{"compound": "zinc-blende GaP", "space_group": "F-43m", "system": "Cd on Ga's site next to interstitial H, charge -1, spin 1/2, about C3v symmetry, nucleus: Cd with 4 P at 2.50 to 2.68 Å, part of the defect, 4.18 Å from the atom with the most spin", "method": "r2SCAN on HSE06 geometries", "remark": "this charge is never the stable one; the isotropic part lacks core polarization", "Fermi contact coupling constant of ¹¹¹Cd [MHz]": -1161, "anisotropic ¹¹¹Cd hyperfine coupling constant b (A∥ = a + 2b) [MHz]": -54.4}
{"compound": "4H-CSi", "system": "Cd substitutional on Si (Cd(Si)), 4H polytype, charge +1, spin 3/2, on the hexagonal site of Si, about C3v symmetry, nucleus: Cd with 4 C at 2.17 to 2.18 Å, part of the defect, 2.17 Å from the atom with the most spin", "method": "DFT-HSE06", "remark": "the isotropic part lacks core polarization", "Fermi contact coupling constant of ¹¹¹Cd [MHz]": 369, "anisotropic ¹¹¹Cd hyperfine coupling constant b (A∥ = a + 2b) [MHz]": -0.66}
{"compound": "cubic InP", "space_group": "F-43m", "system": "C-Cd pair (C(P)–Cd(In)), charge -1, spin 1/2, about C3v symmetry, nucleus: Cd with 3 P at 2.56 Å and 1 C at 2.67 Å, part of the defect, 2.67 Å from the atom with the most spin", "method": "PBEsol on HSE06 geometries", "remark": "the isotropic part lacks core polarization", "Fermi contact coupling constant of ¹¹¹Cd [MHz]": 81.2, "anisotropic ¹¹¹Cd hyperfine coupling constant b (A∥ = a + 2b) [MHz]": -29.1}
{"compound": "wurtzite GaN", "space_group": "P63mc", "system": "Cd on Ga's site next to Mn on Ga's site, charge -1, spin 2, about Cs symmetry, nucleus: Cd with 4 N at 2.17 to 2.22 Å, part of the defect, 3.1 Å from the atom with the most spin", "method": "DFT-HSE06", "remark": "the isotropic part lacks core polarization", "Fermi contact coupling constant of ¹¹¹Cd [MHz]": -14.3, "anisotropic ¹¹¹Cd hyperfine coupling constant b (A∥ = a + 2b) [MHz]": 0.37}
{"compound": "C", "space_group": "Fd-3m", "system": "substitutional Cd impurity (Cd(C)), charge 0, spin 1, about C3v symmetry, nucleus: Cd with 12 C at 1.89 to 2.57 Å, part of the defect, 1.92 Å from the atom with the most spin", "method": "PBEsol on HSE06 geometries", "remark": "the isotropic part lacks core polarization", "Fermi contact coupling constant of ¹¹¹Cd [MHz]": 164, "anisotropic ¹¹¹Cd hyperfine coupling constant b (A∥ = a + 2b) [MHz]": 64.3}
{"compound": "monoclinic Ga₂O₃", "system": "Cd substitutional on Ga (Cd(Ga)), charge +1, spin 1, on the Ga site with 6 O at a mean 2.00 Å, about Cs symmetry, nucleus: Cd with 6 O at 2.06 to 2.20 Å, part of the defect, 2.17 Å from the atom with the most spin", "method": "PBEsol on HSE06 geometries", "remark": "the isotropic part lacks core polarization", "Fermi contact coupling constant of ¹¹¹Cd [MHz]": 205, "anisotropic ¹¹¹Cd hyperfine coupling constant b (A∥ = a + 2b) [MHz]": 8.90}